First-principles data

## BaScIrO6 in P312, trigonal
SevenNet-l3i5 (machine-learned potential) results
bulk modulus K: 67 GPa